Simulation summary

rev-vdW-DF2 predicts that AlCl₂I/Al₃Ta(110) (Al-terminated) has a shortest Al-Ta distance (adsorbate Al, surface Ta) of 2.72 Å, a shortest Al_ads–Al_surf distance of 2.95 Å, a shortest Cl-Al distance (adsorbate Cl, surface Al) of 2.40 Å, a d(Al–Cl) in the adsorbate of 2.34 Å and a d(Al–I) in the adsorbate of 2.59 Å.